First-principles data

[r2SCAN+rVV10 on rescaled rev-vdW-DF2 geometries] Sn substituting for one Si atom at a depth of 5.6 Å in Si-terminated ZrSi2(021), axes c < a < b (remark: the same calculation in rev-vdW-DF2 missed its lab check on pure metals): impurity formation energy E_form for Sn in place of Si, relative to the elemental solids α-Sn and Si = 1.34 eV
[BEEF-vdW on rescaled rev-vdW-DF2 geometries] W in place of one Al atom 2.9 Å below the Al-terminated NiAl(100) surface (remark: the same calculation in rev-vdW-DF2 missed its lab check on pure metals; the clean slab may be magnetic): W-for-Al substitution energy vs. solid tungsten and aluminum = 2.38 eV
[RPBE on rescaled rev-vdW-DF2 geometries] Rh(110) with one Rh atom 4.0 Å below the surface replaced by Pd (remark: the same calculation in rev-vdW-DF2 missed its lab check on pure metals): Pd-for-Rh substitution energy vs. solid palladium and rhodium = 0.28 eV, segregation energy E_seg with respect to the same type of site at a depth of 5.2 Å (negative if this site is favoured) = -0.01 eV
[BEEF-vdW on rescaled rev-vdW-DF2 geometries] substitutional S at the Ti site 3.8 Å below the Si/Ti-terminated Ti5Si3(0001) surface (remark: the same calculation in rev-vdW-DF2 missed its lab check on pure metals): S_Ti defect formation energy with chemical potentials from gas-phase H2S minus H2 for S and the elemental solid for Ti = 2.64 eV